When tetragonal Be$_{2}$CaN$_{2}$ (space group No. 139) is calculated with a learned potential, which relaxed it where DFT didn't, the V (MLIP-relaxed) is 8.86 Å³ per atom, the ML-potential formation energy at its own relaxed geometry is -1.217 eV/atom and the energy relative to competing phases after MLIP-only relaxation is 18 meV/atom.
When tetragonal Sn$_{2}$Ti$_{2}$SbTe (space group No. 99) is calculated with a learned potential, which relaxed it where DFT didn't, the V (MLIP-relaxed) is 21.69 Å³ per atom, the ML-potential formation energy at its own relaxed geometry is -0.400 eV/atom and the energy relative to competing phases after MLIP-only relaxation is 80 meV/atom.
We ran the learned potential PET-MAD, at its own relaxed structure and not DFT's on BiScO3 (space group R3c) and found that its V (MLIP-relaxed) is 13.65 Å³ per atom, its ML-potential formation energy at its own relaxed geometry is -2.561 eV/atom and its energy relative to competing phases after MLIP-only relaxation is 20 meV/atom.
When orthorhombic AlAgNa (space group No. 63) is calculated with a learned potential, which relaxed it where DFT didn't, the V (MLIP-relaxed) is 21.75 Å³ per atom, the ML-potential formation energy at its own relaxed geometry is -0.013 eV/atom and the energy relative to competing phases after MLIP-only relaxation is 33 meV/atom.
When orthorhombic Co$_{2}$NbYGe$_{2}$Si$_{2}$ (space group No. 71) is calculated with a learned potential, which relaxed it where DFT didn't, the V (MLIP-relaxed) is 15.26 Å³ per atom, the ML-potential formation energy at its own relaxed geometry is -0.644 eV/atom and the energy relative to competing phases after MLIP-only relaxation is 31 meV/atom.
We ran a learned potential, which relaxed it where DFT didn't on tetragonal BiBa$_{2}$ (space group No. 139) and found that its V (MLIP-relaxed) is 47.92 Å³ per atom, its ML-potential formation energy at its own relaxed geometry is -0.763 eV/atom and its energy relative to competing phases after MLIP-only relaxation is 190 meV/atom.
When rhombohedral Pb$_{4}$Pd$_{3}$Cs (space group No. 166) is calculated with a learned potential, which relaxed it where DFT didn't, the V (MLIP-relaxed) is 30.70 Å³ per atom, the ML-potential formation energy at its own relaxed geometry is -0.208 eV/atom and the energy relative to competing phases after MLIP-only relaxation is 99 meV/atom.
When tetragonal In$_{2}$Pd$_{4}$MgSi (space group No. 123) is calculated with a learned potential, which relaxed it where DFT didn't, the V (MLIP-relaxed) is 15.49 Å³ per atom, the ML-potential formation energy at its own relaxed geometry is -0.640 eV/atom and the energy relative to competing phases after MLIP-only relaxation is 42 meV/atom.
We ran a learned potential, which relaxed it where DFT didn't on cubic SnPdZrLi (space group No. 216) and found that its V (MLIP-relaxed) is 17.06 Å³ per atom, its ML-potential formation energy at its own relaxed geometry is -0.607 eV/atom and its energy relative to competing phases after MLIP-only relaxation is 97 meV/atom.
We ran a learned potential, which relaxed it where DFT didn't on cubic Be$_{2}$NiB (space group No. 225) and found that its V (MLIP-relaxed) is 7.64 Å³ per atom, its ML-potential formation energy at its own relaxed geometry is 0.054 eV/atom and its energy relative to competing phases after MLIP-only relaxation is 337 meV/atom.
When La6Mg2Al (space group P-62m) is calculated with a learned potential, which relaxed it where DFT didn't, the V (MLIP-relaxed) is 31.88 Å³ per atom, the ML-potential formation energy at its own relaxed geometry is -0.104 eV/atom and the energy relative to competing phases after MLIP-only relaxation is 53 meV/atom.
We ran a learned potential, which relaxed it where DFT didn't on hexagonal BiTl$_{2}$La$_{2}$ (space group No. 194) and found that its V (MLIP-relaxed) is 32.40 Å³ per atom, its ML-potential formation energy at its own relaxed geometry is -0.700 eV/atom and its energy relative to competing phases after MLIP-only relaxation is 114 meV/atom.
When tetragonal Al$_{5}$CoSc (space group No. 123) is calculated with a learned potential, which relaxed it where DFT didn't, the V (MLIP-relaxed) is 15.98 Å³ per atom, the ML-potential formation energy at its own relaxed geometry is -0.481 eV/atom and the energy relative to competing phases after MLIP-only relaxation is -2 meV/atom.
We ran a learned potential, which relaxed it where DFT didn't on monoclinic MoNi$_{2}$CsTe$_{3}$ (space group No. 11) and found that its V (MLIP-relaxed) is 26.27 Å³ per atom, its ML-potential formation energy at its own relaxed geometry is -0.379 eV/atom and its energy relative to competing phases after MLIP-only relaxation is 126 meV/atom.
When LiCo4Ge2P10 (space group C2/m) is calculated with a learned potential, which relaxed it where DFT didn't, the V (MLIP-relaxed) is 13.98 Å³ per atom, the ML-potential formation energy at its own relaxed geometry is -0.424 eV/atom and the energy relative to competing phases after MLIP-only relaxation is 81 meV/atom.
When trigonal Cu$_{2}$PdH$_{2}$ (space group No. 164) is calculated with a learned potential, which relaxed it where DFT didn't, the V (MLIP-relaxed) is 8.75 Å³ per atom, the ML-potential formation energy at its own relaxed geometry is 0.069 eV/atom and the energy relative to competing phases after MLIP-only relaxation is 157 meV/atom.